{"compound": "ordered Sr0.5Ca0.5O", "space_group": "I41/amd, tetragonal", "system": "uniaxial ε_[110] = +3%, ε_⊥ = 0", "method": "DFT-PBEsol", "lowest optical phonon at the zone centre (negative if imaginary) [cm⁻¹]": 115.9, "mean electronic relative permittivity": 3.859, "long-wavelength refractive index (mean over directions)": 1.964}
{"compound": "1T-SiTe2", "space_group": "P-3m1", "system": "on the lattice of AsTe2", "method": "DFT-PBEsol", "resistivity times mean free path, ρλ (along c) [10⁻¹⁶ Ω m²]": 8.250}
{"compound": "ordered CaTe0.2Se0.8", "space_group": "Immm, orthorhombic", "system": "at 0.5 gigapascals", "method": "DFT-PBEsol", "lowest optical phonon at the zone centre (negative if imaginary) [cm⁻¹]": 65.57, "mean electronic relative permittivity": 6.116, "long-wavelength refractive index (mean over directions)": 2.473}
{"compound": "Ca2ZrTiN4", "space_group": "P4mm", "method": "SevenNet-l3i5 (machine-learned potential)", "formation energy [eV per atom]": -1.38}